DFT results

At the ωB97X-D3(BJ) level, gaseous SnH(NMe2)⁻ (doublet, anion of: (dimethylamido)hydridotin) shows a Hirshfeld charge on the Sn atom of -0.35 e, a Hirshfeld charge on the lone H on the central Sn of -0.19 e, a Hirshfeld charge on the dimethylamido ligand of -0.47 e, a Hirshfeld spin population on the Sn atom of 0.86, a Hirshfeld spin population on the lone H on the central Sn of 0.02 and a Hirshfeld spin population on the dimethylamido ligand of 0.12.
According to ωB97X-D3(BJ), gaseous SnMe3(CH2tBu) (name: trimethyl(neopentyl)tin) has a Hirshfeld charge on the Sn atom of 0.49 e, a Hirshfeld charge on each methyl ligand of -0.14 e and a Hirshfeld charge on the neopentyl ligand of -0.09 e.
According to ωB97X-D3(BJ), gaseous SnCl2(NCMe) (name: (acetonitrile)dichlorotin) has a Hirshfeld charge on the Sn atom of 0.44 e, a Hirshfeld charge on each Cl atom of -0.28 e and a Hirshfeld charge on the acetonitrile ligand of 0.11 e.
According to ωB97X-D3(BJ), gaseous SnCl3(NCO)⁺ (doublet, cation of: trichloro(isocyanato)tin) has a Hirshfeld charge on the Sn atom of 0.73 e, a Hirshfeld charge on each Cl atom of -0.03 e, a Hirshfeld charge on the isocyanato ligand of 0.35 e, a Hirshfeld spin population on the Sn atom of 0.02, a Hirshfeld spin population on each Cl atom of 0.00 and a Hirshfeld spin population on the isocyanato ligand of 0.96.
At the ωB97X-D3(BJ) level, gaseous Sn(OH)(Me-amd) (name: (N,N'-dimethylacetamidinato)(hydroxo)tin) shows a Hirshfeld charge on the Sn atom of 0.39 e, a Hirshfeld charge on the hydroxo ligand of -0.29 e and a Hirshfeld charge on the N,N'-dimethylacetamidinato ligand of -0.10 e.
At the ωB97X-D3(BJ) level, gaseous SnH2(thf)⁺ (doublet, in loosely held pieces, cation of: dihydrido(tetrahydrofuran)tin) shows a Hirshfeld charge on the Sn atom of 0.51 e and a Hirshfeld spin population on the Sn atom of 0.91.
At the ωB97X-D3(BJ) level, gaseous SnMe3(O2CH) (name: (formato)trimethyltin) shows a Hirshfeld charge on the Sn atom of 0.60 e, a Hirshfeld charge on each methyl ligand of -0.09 e and a Hirshfeld charge on the formato ligand of -0.32 e.
At the ωB97X-D3(BJ) level, gaseous SnEt2Cl2⁺ (doublet, cation of: dichlorodiethyltin) shows a Hirshfeld charge on the Sn atom of 0.64 e, a least positive Hirshfeld charge on one ethyl ligand of 0.17 e, a most positive Hirshfeld charge on one ethyl ligand of 0.37 e, a Hirshfeld charge on each Cl atom of -0.09 e, a Hirshfeld spin population on the Sn atom of 0.15 and a lowest Hirshfeld spin population on one ethyl ligand of 0.10.
At the ωB97X-D3(BJ) level, gaseous SnF(dmamp) (name: (1-dimethylamino-2-methyl-2-propoxo)fluorotin) shows a Hirshfeld charge on the Sn atom of 0.39 e, a Hirshfeld charge on the F atom of -0.35 e and a Hirshfeld charge on the 1-dimethylamino-2-methyl-2-propoxo ligand of -0.04 e.
At the ωB97X-D3(BJ) level, gaseous SnF(OH)⁺ (doublet, cation of: fluoro(hydroxo)tin) shows a Hirshfeld charge on the Sn atom of 1.15 e, a Hirshfeld charge on the F atom of -0.18 e, a Hirshfeld charge on the hydroxo ligand of 0.03 e, a Hirshfeld spin population on the Sn atom of 0.52, a Hirshfeld spin population on the F atom of 0.14 and a Hirshfeld spin population on the hydroxo ligand of 0.35.
At the ωB97X-D3(BJ) level, gaseous SnCpMe3⁺ (doublet, cation of: (cyclopentadienyl)trimethyltin) shows a Hirshfeld charge on the Sn atom of 0.60 e, a Hirshfeld charge on the cyclopentadienyl ligand of 0.50 e, a Hirshfeld charge on each methyl ligand of -0.04 e, a Hirshfeld spin population on the Sn atom of 0.01, a Hirshfeld spin population on the cyclopentadienyl ligand of 0.98 and a Hirshfeld spin population on each methyl ligand of 0.01.
At the ωB97X-D3(BJ) level, gaseous SnH3(NH2)⁺ (doublet, cation of: amidotrihydridotin) shows a Hirshfeld charge on the Sn atom of 0.67 e, a Hirshfeld charge on each lone H on the central Sn of -0.02 e, a Hirshfeld charge on the amido ligand of 0.39 e, a Hirshfeld spin population on the Sn atom of 0.03, a Hirshfeld spin population on each lone H on the central Sn of 0.02 and a Hirshfeld spin population on the amido ligand of 0.94.
At the ωB97X-D3(BJ) level, gaseous SnH3(tBu)⁻ (doublet, anion of: (tert-butyl)trihydridotin) (remark: the ion is at best metastable) shows a Hirshfeld charge on the Sn atom of -0.06 e, a least positive Hirshfeld charge on one lone H on the central Sn of -0.20 e, a most positive Hirshfeld charge on one lone H on the central Sn of -0.17 e, a Hirshfeld charge on the tert-butyl ligand of -0.41 e, a Hirshfeld spin population on the Sn atom of 0.47 and a lowest Hirshfeld spin population on one lone H on the central Sn of -0.01.
According to ωB97X-D3(BJ), gaseous SnCl4⁻ (doublet, anion of: tin tetrachloride) has a Hirshfeld charge on the Sn atom of 0.34 e, a least positive Hirshfeld charge on one Cl atom of -0.37 e, a most positive Hirshfeld charge on one Cl atom of -0.31 e, a Hirshfeld spin population on the Sn atom of 0.41, a lowest Hirshfeld spin population on one Cl atom of 0.07 and a highest Hirshfeld spin population on one Cl atom of 0.22.
According to ωB97X-D3(BJ), gaseous Sn(OtBu)2⁺ (doublet, cation of: bis(tert-butoxo)tin) has a Hirshfeld charge on the Sn atom of 0.68 e, a least positive Hirshfeld charge on one tert-butoxo ligand of -0.05 e, a most positive Hirshfeld charge on one tert-butoxo ligand of 0.36 e, a Hirshfeld spin population on the Sn atom of 0.02, a lowest Hirshfeld spin population on one tert-butoxo ligand of 0.01 and a highest Hirshfeld spin population on one tert-butoxo ligand of 0.97.
At the ωB97X-D3(BJ) level, gaseous SnMeBr3⁻ (doublet, anion of: tribromo(methyl)tin) shows a Hirshfeld charge on the Sn atom of 0.29 e, a Hirshfeld charge on the methyl ligand of -0.19 e, a least positive Hirshfeld charge on one Br atom of -0.37 e, a most positive Hirshfeld charge on one Br atom of -0.36 e, a Hirshfeld spin population on the Sn atom of 0.41 and a Hirshfeld spin population on the methyl ligand of 0.06.
At the ωB97X-D3(BJ) level, gaseous SnH2(NCMe) (name: (acetonitrile)dihydridotin) shows a Hirshfeld charge on the Sn atom of 0.08 e, a Hirshfeld charge on each lone H on the central Sn of -0.15 e and a Hirshfeld charge on the acetonitrile ligand of 0.21 e.
According to ωB97X-D3(BJ), gaseous SnMe3(GeH3)⁺ (doublet, cation of: (germyl)trimethyltin) has a Hirshfeld charge on the Sn atom of 0.60 e, a Hirshfeld charge on each methyl ligand of 0.01 e, a Hirshfeld charge on the germyl ligand of 0.38 e, a Hirshfeld spin population on the Sn atom of 0.27, a Hirshfeld spin population on each methyl ligand of 0.05 and a Hirshfeld spin population on the germyl ligand of 0.58.
According to ωB97X-D3(BJ), gaseous SnCl3(NiPr2) (name: trichloro(diisopropylamido)tin) has a Hirshfeld charge on the Sn atom of 0.57 e, a least positive Hirshfeld charge on one Cl atom of -0.19 e, a most positive Hirshfeld charge on one Cl atom of -0.17 e and a Hirshfeld charge on the diisopropylamido ligand of -0.04 e.
According to ωB97X-D3(BJ), gaseous SnFBr⁻ (doublet, anion of: bromofluorotin) has a Hirshfeld charge on the Sn atom of -0.15 e, a Hirshfeld charge on the F atom of -0.41 e, a Hirshfeld charge on the Br atom of -0.44 e, a Hirshfeld spin population on the Sn atom of 0.90, a Hirshfeld spin population on the F atom of 0.04 and a Hirshfeld spin population on the Br atom of 0.06.
According to ωB97X-D3(BJ), gaseous Sn(O2CH)⁺ (singlet, cation of: (formato)tin) has a Hirshfeld charge on the Sn atom of 1.06 e and a Hirshfeld charge on the formato ligand of -0.06 e.
At the ωB97X-D3(BJ) level, gaseous SnH2(PH3)⁻ (doublet, in loosely held pieces, anion of: dihydrido(phosphine)tin) shows a Hirshfeld charge on the Sn atom of -0.53 e and a Hirshfeld spin population on the Sn atom of 0.92.
At the ωB97X-D3(BJ) level, gaseous SnH3Br (name: bromotrihydridotin) shows a Hirshfeld charge on the Sn atom of 0.41 e, a Hirshfeld charge on each H atom of -0.07 e and a Hirshfeld charge on the Br atom of -0.20 e.
At the ωB97X-D3(BJ) level, gaseous SnMeF2⁻ (singlet, anion of: difluoro(methyl)tin) shows a Hirshfeld charge on the Sn atom of 0.12 e, a Hirshfeld charge on the methyl ligand of -0.30 e and a Hirshfeld charge on each F atom of -0.41 e.